{"formula": "Cs2SrZn2S4", "sg": "C2/m", "xc": "HSE06", "atomic volume [Å3/atom]": 28.5}
{"formula": "TaNb2Mo5C8", "sg": "#6", "xc": "PET-OMAD-S (machine-learned potential)", "atomic volume [Å3/atom]": 10.6}
{"formula": "Sc5Pd4Zn", "sg": "P4/mmm", "xc": "r²SCAN", "atomic volume [Å3/atom]": 18.0}
{"formula": "TlCu3Se2", "sg": "#12", "xc": "GGA-PBEsol", "atomic volume [Å3/atom]": 18.8}